Computed values

## Cu2O(100) with a bridging OH density of 5.6 nm⁻², as a model of the native oxide on Cu, reaction O-H* + HfCl4 → O-HfCl3* + HCl at a full inhibitor layer of aniline (bound by aniline + OH* → C6H6N* + H2O; 4.2 per nm²), less one molecule per cell,, 1.43 nm² surface unit cell, gas-phase pressure of 10 Pa
transition-state theory on optB88-vdW//r2SCAN+rVV10 results
remark: not checked against measurements; with estimated vibrations
Arrhenius activation energy at 250 °C, relative to the adsorbed state: 0.72 eV
log10 k_fwd (k_fwd in s⁻¹, adsorbed reactant) at 250 °C: 6.1
log10 of the reverse rate constant in s⁻¹ at 250 °C: 11.0
log10 of the reaction probability at 250 °C: -0.1

## amorphous In-Zn-O with In:Zn = 1:5, O atom (bonded to 2 In and 2 Zn at 2.00 to 2.23 Å), melt-quench model no. 1, without defects
r2SCAN results
remark: such values missed their lab check; a learned potential made the glass
electric quadrupole coupling constant C_Q of the O-17 nucleus: -1.53 MHz
asymmetry parameter η of the electric field gradient tensor: 0.69